Computed values

Q: What does r2SCAN+U give for Al8Cr3O15 (P2/m)?
A: The largest atom-resolved magnetic moment is 2.83 Bohr magnetons, the magnetization is 0.00 T and the energy gain of the FM state over the most stable alternative spin configuration is -362 meV per magnetic atom.

Task: estimate the r2SCAN+rVV10 result for CoGeS4 (P1) (remark: the magnetic order is undecided).
Answer: largest atom-resolved magnetic moment 2.31 Bohr magnetons, magnetization 0.02 T and absolute spin polarisation at the Fermi level 82 %

Q: What does r2SCAN+rVV10 give for AlIrNbTe5 (C2/m)?
A: The largest atom-resolved magnetic moment is 0.71 Bohr magnetons, the magnetization is 0.00 T, the absolute spin polarisation at the Fermi level is 0.00 % and the energy gain of the FM state over the most stable alternative spin configuration is -9 meV per magnetic atom.

Q: What does r2SCAN give for AlNb3O6 (P1)?
A: The largest atom-resolved magnetic moment is 0.21 Bohr magnetons and the magnetization is 0.00 T.

Task: estimate the PBEsol result for CoInPd2 (I4/mmm).
Answer: largest atom-resolved magnetic moment 1.81 Bohr magnetons, magnetization 0.00 T, absolute spin polarisation at the Fermi level 0.00 % and energy gain of the FM state over the most stable alternative spin configuration -8 meV per magnetic atom

Q: What does r2SCAN+U give for CoMnO4Zn2 (Pm)?
A: The largest atom-resolved magnetic moment is 3.99 Bohr magnetons, the magnetization is 0.00 T and the energy gain of the FM state over the most stable alternative spin configuration is -60 meV per magnetic atom.

Q: What does r2SCAN give for Ba2C (C2/m)?
A: The largest atom-resolved magnetic moment is 0.46 Bohr magnetons, the magnetization is 0.00 T, the absolute spin polarisation at the Fermi level is 0.00 % and the energy gain of the FM state over the most stable alternative spin configuration is -12.1 meV per magnetic atom.

Task: estimate the r2SCAN result for Mn3Ru (Immm).
Answer: largest atom-resolved magnetic moment 3.62 Bohr magnetons, magnetization 0.00 T, absolute spin polarisation at the Fermi level 0.00 % and energy gain of the FM state over the most stable alternative spin configuration -361 meV per magnetic atom

Q: What does r2SCAN give for CrGe (P213)?
A: The largest atom-resolved magnetic moment is 2.66 Bohr magnetons, the magnetization is 0.00 T, the absolute spin polarisation at the Fermi level is 0.00 % and the energy gain of the FM state over the most stable alternative spin configuration is -82 meV per magnetic atom.

Q: What does r2SCAN+U give for CuFeO5Sc2 (Pna21) (remark: the magnetic order is undecided)?
A: The largest atom-resolved magnetic moment is 3.41 Bohr magnetons, the magnetization is 0.00 T and the energy gain of the FM state over the most stable alternative spin configuration is 0.0 meV per magnetic atom.

Q: What does r2SCAN+rVV10 give for CuCoIn2Se5 (Pm)?
A: The largest atom-resolved magnetic moment is 2.27 Bohr magnetons, the magnetization is 0.00 T, the absolute spin polarisation at the Fermi level is 0.00 % and the energy gain of the FM state over the most stable alternative spin configuration is -44 meV per magnetic atom.

Q: What does r2SCAN+rVV10 give for AgAlMn2Te4 (I-42m)?
A: The largest atom-resolved magnetic moment is 4.32 Bohr magnetons, the magnetization is 0.00 T and the energy gain of the FM state over the most stable alternative spin configuration is -68 meV per magnetic atom.

Task: estimate the r2SCAN+U result for Fe2O5SiSr (P-1).
Answer: largest atom-resolved magnetic moment 3.41 Bohr magnetons, magnetization 0.00 T and energy gain of the FM state over the most stable alternative spin configuration -32 meV per magnetic atom

Q: What does PBEsol give for CrGa3Ru4 (I4/mmm) (remark: the magnetic order is undecided)?
A: The largest atom-resolved magnetic moment is 1.22 Bohr magnetons, the magnetization is 0.10 T, the absolute spin polarisation at the Fermi level is 36 % and the energy gain of the FM state over the most stable alternative spin configuration is 4 meV per magnetic atom.

Q: What does HSE06 give for T′-CuLa2O4 (I4/mmm)?
A: The largest atom-resolved magnetic moment is 0.65 Bohr magnetons, the magnetization is 0.00 T and the energy gain of the FM state over the most stable alternative spin configuration is -177 meV per magnetic atom.
Measurements on CuLa2O4 (Cmce) find an ordered moment of 0.5 μB (for Cu, approximate value).

Q: What does r2SCAN+U give for Ni2O5Ti (P1)?
A: The largest atom-resolved magnetic moment is 1.24 Bohr magnetons, the magnetization is 0.30 T, the absolute spin polarisation at the Fermi level is 100 % and the energy gain of the FM state over the most stable alternative spin configuration is 20.3 meV per magnetic atom.

Task: estimate the r2SCAN+U result for CuNiO3Zn (Cm) (remark: the magnetic order is undecided).
Answer: largest atom-resolved magnetic moment 1.64 Bohr magnetons, magnetization 0.19 T, absolute spin polarisation at the Fermi level 93 % and energy gain of the FM state over the most stable alternative spin configuration -80 meV per magnetic atom

Task: estimate the r2SCAN+rVV10 result for RuWO6 (P-1) (remark: the magnetic order is undecided).
Answer: largest atom-resolved magnetic moment 0.09 Bohr magnetons, magnetization 0.00 T, absolute spin polarisation at the Fermi level 70 % and energy gain of the FM state over the most stable alternative spin configuration 3 meV per magnetic atom

Task: estimate the r2SCAN+U+rVV10 result for F7FeGe (P2/m).
Answer: largest atom-resolved magnetic moment 4.08 Bohr magnetons, magnetization 0.00 T and energy gain of the FM state over the most stable alternative spin configuration -85 meV per magnetic atom

Task: estimate the r2SCAN+U result for O5RuV2 (Cc).
Answer: largest atom-resolved magnetic moment 1.18 Bohr magnetons, magnetization 0.29 T and energy gain of the FM state over the most stable alternative spin configuration 28 meV per magnetic atom

Q: What does r2SCAN+rVV10 give for AsLa4O2 (Pnma) (remark: the magnetic order is undecided)?
A: The largest atom-resolved magnetic moment is 0.18 Bohr magnetons, the magnetization is 0.00 T, the absolute spin polarisation at the Fermi level is 0.00 % and the energy gain of the FM state over the most stable alternative spin configuration is -2 meV per magnetic atom.

Q: What does r2SCAN give for Ag3Al2La3 (P21/m) (remark: the magnetic order is undecided)?
A: The largest atom-resolved magnetic moment is 0.15 Bohr magnetons, the magnetization is 0.02 T and the absolute spin polarisation at the Fermi level is 4 %.

Task: estimate the r2SCAN+U+rVV10 result for AsFO4V (Pna21).
Answer: largest atom-resolved magnetic moment 0.81 Bohr magnetons, magnetization 0.11 T and energy gain of the FM state over the most stable alternative spin configuration 1 meV per magnetic atom

Task: estimate the r2SCAN+rVV10 result for Zr3O7 (C2/m).
Answer: largest atom-resolved magnetic moment 0.56 Bohr magnetons, magnetization 0.00 T and energy gain of the FM state over the most stable alternative spin configuration -8 meV per magnetic atom

Task: estimate the r2SCAN+rVV10 result for Br6SiYb (P-1) (remark: the magnetic order is undecided).
Answer: largest atom-resolved magnetic moment 0.51 Bohr magnetons, magnetization 0.02 T, absolute spin polarisation at the Fermi level 100 % and energy gain of the FM state over the most stable alternative spin configuration 0.0 meV per magnetic atom

Q: What does r2SCAN give for CuO6Pt2Sc (P-1)?
A: The largest atom-resolved magnetic moment is 0.56 Bohr magnetons, the magnetization is 0.01 T, the absolute spin polarisation at the Fermi level is 2 % and the energy gain of the FM state over the most stable alternative spin configuration is -8 meV per magnetic atom.

Q: What does r2SCAN give for O6RuVY (Pc)?
A: The largest atom-resolved magnetic moment is 0.91 Bohr magnetons, the magnetization is 0.00 T and the absolute spin polarisation at the Fermi level is 0.00 %.

Q: What does r2SCAN give for FLaO5SrTi2 (Pmc21)?
A: The largest atom-resolved magnetic moment is 0.59 Bohr magnetons, the magnetization is 0.00 T and the absolute spin polarisation at the Fermi level is 0.00 %.

Task: estimate the r2SCAN+U result for FeMoO4 (C2/m).
Answer: largest atom-resolved magnetic moment 3.84 Bohr magnetons, magnetization 0.00 T and energy gain of the FM state over the most stable alternative spin configuration -94 meV per magnetic atom

Q: What does r2SCAN give for K9ZrTi8Te18 (C2)?
A: The largest atom-resolved magnetic moment is 1.06 Bohr magnetons, the magnetization is 0.09 T, the absolute spin polarisation at the Fermi level is 100 % and the energy gain of the FM state over the most stable alternative spin configuration is 3 meV per magnetic atom.

Q: What does r2SCAN give for AlAs2BaMnNi2 (I4/mmm)?
A: The largest atom-resolved magnetic moment is 3.86 Bohr magnetons, the magnetization is 0.00 T, the absolute spin polarisation at the Fermi level is 0.00 % and the energy gain of the FM state over the most stable alternative spin configuration is -433 meV per magnetic atom.

Task: estimate the r2SCAN result for CoSn (P4/nmm).
Answer: largest atom-resolved magnetic moment 1.77 Bohr magnetons, magnetization 0.50 T, absolute spin polarisation at the Fermi level 24 % and energy gain of the FM state over the most stable alternative spin configuration 35 meV per magnetic atom